Calculations on CuAg$_{5}$Au$_{2}$ intermetallic (space group Pbam) with r2SCAN meta-GGA yield an ε$_{2}$^inter(0.5 eV) of 48, an ε$_{2}$^inter(0.75 eV) of 13, an ε$_{2}$^inter(1 eV) of 5.4, an ε$_{2}$^inter(1.25 eV) of 2.9, an ε$_{2}$^inter(1.5 eV) of 1.7 and an ε$_{2}$^inter(2 eV) of 1.5.
With r2SCAN meta-GGA, we obtain for Ti$_{3}$Ga$_{2}$Al intermetallic (space group Cmmm) an ε$_{2}$^inter(0.5 eV) of 29, an ε$_{2}$^inter(0.75 eV) of 23, an ε$_{2}$^inter(1 eV) of 21, an ε$_{2}$^inter(1.25 eV) of 20, an ε$_{2}$^inter(1.5 eV) of 19 and an ε$_{2}$^inter(2 eV) of 16.
Calculations on TiRuSb (space group Pnma) with r2SCAN meta-GGA yield an ε$_{2}$^inter(3 eV) of 19 and an ε$_{2}$^inter(5 eV) of 9.0.
With r2SCAN meta-GGA, we obtain for CuAu3Zn2 (space group Cmmm) an ε$_{2}$^inter(3 eV) of 9.9 and an ε$_{2}$^inter(5 eV) of 4.8.
With r2SCAN meta-GGA, we obtain for TiNi$_{2}$Cu intermetallic (space group Pmmn) an ε$_{2}$^inter(3 eV) of 22 and an ε$_{2}$^inter(5 eV) of 7.5.
With r2SCAN meta-GGA, we obtain for PrPtSi (praseodymium platinum silicide) (space group I4$_{1}$md) an ε$_{2}$^inter(0.5 eV) of 58, an ε$_{2}$^inter(0.75 eV) of 51, an ε$_{2}$^inter(1 eV) of 39, an ε$_{2}$^inter(1.25 eV) of 23, an ε$_{2}$^inter(1.5 eV) of 20 and an ε$_{2}$^inter(2 eV) of 13.
Calculations on Ca$_{2}$NiCu$_{3}$Ga$_{4}$ intermetallic (space group P-4m2) with r2SCAN meta-GGA yield an ε$_{2}$^inter(0.5 eV) of 84, an ε$_{2}$^inter(0.75 eV) of 56, an ε$_{2}$^inter(1 eV) of 34, an ε$_{2}$^inter(1.25 eV) of 25, an ε$_{2}$^inter(1.5 eV) of 18 and an ε$_{2}$^inter(2 eV) of 14.
With r2SCAN meta-GGA, we obtain for Ra$_{2}$BiIrO$_{6}$ (radium bismuth iridium oxide) (space group Fm-3m) an ε$_{2}$^inter(3 eV) of 7.9 and an ε$_{2}$^inter(5 eV) of 3.5.
Calculations on Sr$_{2}$Ir$_{4}$Ge$_{3}$As (space group P-4m2) with r2SCAN meta-GGA yield an ε$_{2}$^inter(0.5 eV) of 71, an ε$_{2}$^inter(0.75 eV) of 34, an ε$_{2}$^inter(1 eV) of 32, an ε$_{2}$^inter(1.25 eV) of 28, an ε$_{2}$^inter(1.5 eV) of 29 and an ε$_{2}$^inter(2 eV) of 15.
Calculations on VW$_{2}$B$_{4}$ (vanadium tungsten boride) (space group Immm) with r2SCAN meta-GGA yield an ε$_{2}$^inter(0.5 eV) of 107, an ε$_{2}$^inter(0.75 eV) of 96, an ε$_{2}$^inter(1 eV) of 56, an ε$_{2}$^inter(1.25 eV) of 42, an ε$_{2}$^inter(1.5 eV) of 31 and an ε$_{2}$^inter(2 eV) of 19.
Calculations on Ni4CuZn5 (space group P4/mmm) with r2SCAN meta-GGA yield an ε$_{2}$^inter(3 eV) of 7.8 and an ε$_{2}$^inter(5 eV) of 7.2.
With r2SCAN meta-GGA, we obtain for La2Co2Cl (space group P-6m2) an ε$_{2}$^inter(0.5 eV) of 28, an ε$_{2}$^inter(0.75 eV) of 20, an ε$_{2}$^inter(1 eV) of 19, an ε$_{2}$^inter(1.25 eV) of 17, an ε$_{2}$^inter(1.5 eV) of 16 and an ε$_{2}$^inter(2 eV) of 18.